First-principles data

## GaSnBi2 (P4/mmm, #123), 119Sn Mössbauer effect
r2SCAN+rVV10 results
chemical isomer shift of tin relative to SnO2 or CaSnO3: 3.07 mm/s
quadrupole splitting ΔEQ of Sn: -0.07 mm/s
principal EFG component Vzz at the Sn site: 0.84 ×10²¹ V/m²
ηQ(Sn): 0.00

## PtAu2In2Bi2 (C2/m, #12)
r2SCAN+rVV10 results
CIE 1976 lightness: 87
a* value: -1
CIE 1976 b* coordinate: 2
chroma in the CIE L*a*b* colour space: 3

## NiSiSe3 (C2/m, #12)
r2SCAN+rVV10 results
energy above the convex hull: 56 meV per atom
cohesive energy per atom: 3.97 eV atom⁻¹
density: 4.73 g/cm3

## Bi2Cu2InO4Se2 (I4/mmm, #139)
r2SCAN+rVV10 results
enthalpy of formation: -1.1 eV atom⁻¹

## Ba2MoO5 (Pna21, #33)
r2SCAN results
energy separation between the two highest valence bands: 0.00 eV

## Cu2AsSe4 (P-42m, #111)
r2SCAN results
reflectance trough wavelength: 530 nm
reflectivity at the dip wavelength: 21 %

## MnZrTiSe4 (Cm, #8)
r2SCAN results
average Bader charge of Mn: 1.13 e
average Bader charge of Zr: 1.89 e
average Bader charge of Ti: 1.52 e
average Bader charge of Se: -1.13 e

## SrIr2InSn (P4/nmm, #129)
r2SCAN results
CIE 1976 lightness: 79
a* value: 1
CIE 1976 b* coordinate: 4
chroma in the CIE L*a*b* colour space: 4